First-principles data

crystal & case & theory & remark & result \\
\hline
a 4-atom Ag cluster on Si(100)-(2×1), with one H on each dimer atom & lowest form found, unreacted with the surface & HSE06+D3(BJ)//r²SCAN+rVV10 & the same calculation in r2SCAN+rVV10 missed its lab check; rests on an intact structure that is metastable against reacting with the surface; the flat form isn't level & binding energy per atom against isolated adatoms (positive if bound) 0.60 eV; binding energy per atom against free atoms (positive if bound) 1.68 eV; energy to split into adsorbed clusters of 2 and 2 atoms 0.80 eV \\
Cu_2 cluster on α-cristobalite SiO$_2$(101) (4.9 Si-H/nm²) & lowest form found, unreacted with the surface & rev-vdW-DF2 & the same calculation in r2SCAN+rVV10 missed its lab check & binding energy per atom against isolated adatoms (positive if bound) 1.23 eV; energy to detach one atom as an isolated adatom 2.46 eV; energy per atom relative to the bulk metal 2.20 eV; binding energy per atom against free atoms (positive if bound) 1.39 eV \\
a 2-atom Rh cluster on Rh(111) & lowest form found, unreacted with the surface & PBEsol & the same calculation in r2SCAN+rVV10 missed its lab check & binding energy per atom against isolated adatoms (positive if bound) 0.35 eV; energy to detach one atom as an isolated adatom 0.69 eV; energy per atom relative to the bulk metal 1.38 eV; binding energy per atom against free atoms (positive if bound) 5.30 eV \\
Mo_6 on O-terminated TiN(111), O filling every site of the next N layer & lowest form found, unreacted with the surface & r²SCAN+rVV10 & this method missed its lab check; an idealized termination & binding energy per atom against isolated adatoms (positive if bound) 0.91 eV; energy per atom relative to the bulk metal 2.43 eV; binding energy per atom against free atoms (positive if bound) 3.56 eV; energy to split into adsorbed clusters of 4 and 2 atoms 2.44 eV; energy to split into adsorbed clusters of 3 and 3 atoms 3.04 eV \\
Ru_4 on clean monoclinic HfO$_2$($\bar{1}$11) & lowest form found, unreacted with the surface & PBEsol & the same calculation in r2SCAN+rVV10 missed its lab check; rests on an intact structure that is metastable against reacting with the surface & binding energy per atom against isolated adatoms (positive if bound) 1.47 eV; energy to detach one atom as an isolated adatom 2.28 eV \\
Re_4 on single-layer WSe$_2$ & lowest form found, unreacted with the surface & PBEsol & the same calculation in r2SCAN+rVV10 missed its lab check; rests on an intact structure that is metastable against reacting with the surface & binding energy per atom against isolated adatoms (positive if bound) 3.17 eV; energy to detach one atom as an isolated adatom 4.69 eV; energy to split into adsorbed clusters of 2 and 2 atoms 4.96 eV \\
a 4-atom In cluster on bare MgO(100) & lowest form found, unreacted with the surface & PBEsol & the same calculation in r2SCAN+rVV10 missed its lab check & binding energy per atom against isolated adatoms (positive if bound) 1.20 eV; energy to detach one atom as an isolated adatom 2.24 eV; binding energy per atom against free atoms (positive if bound) 1.97 eV; energy to split into adsorbed clusters of 2 and 2 atoms 2.14 eV \\
Pt_4 on one layer of hexagonal BN (h-BN) & lowest form found, unreacted with the surface & PBEsol & the same calculation in r2SCAN+rVV10 missed its lab check; a much lower form may have been missed & binding energy per atom against isolated adatoms (positive if bound) 1.69 eV; energy to detach one atom as an isolated adatom 2.59 eV; energy per atom relative to the bulk metal 2.62 eV; energy to split into adsorbed clusters of 2 and 2 atoms 4.22 eV \\
Mg_2 cluster on the clean α-Al$_2$O$_3$(0001) surface & lowest form found, unreacted with the surface & rev-vdW-DF2 & the same calculation in r2SCAN+rVV10 missed its lab check & binding energy per atom against isolated adatoms (positive if bound) -0.08 eV; energy to detach one atom as an isolated adatom -0.15 eV; energy per atom relative to the bulk metal 0.21 eV; binding energy per atom against free atoms (positive if bound) 1.16 eV \\
Pd_3 on clean Ta-terminated θ-TaN(0001) & lowest form found, unreacted with the surface & r²SCAN+rVV10 & this method missed its lab check; the program warned about an electronic state; the slab's magnetism may be an artefact & binding energy per atom against isolated adatoms (positive if bound) 0.04 eV; energy to detach one atom as an isolated adatom 0.14 eV; binding energy per atom against free atoms (positive if bound) 5.43 eV \\
In3 cluster on Cu(111) & lowest form found, unreacted with the surface & r²SCAN+rVV10 & this method missed its lab check & binding energy per atom against isolated adatoms (positive if bound) 0.03 eV; energy to detach one atom as an isolated adatom 0.10 eV; binding energy per atom against free atoms (positive if bound) 2.96 eV \\
5-atom Ru nucleus on Ru(0001) (homoepitaxy) & lowest form found, unreacted with the surface & RPBE & the same calculation in r2SCAN+rVV10 missed its lab check & binding energy per atom against isolated adatoms (positive if bound) 0.42 eV; energy per atom relative to the bulk metal 0.78 eV; binding energy per atom against free atoms (positive if bound) 5.20 eV; energy to split into adsorbed clusters of 3 and 2 atoms 0.96 eV \\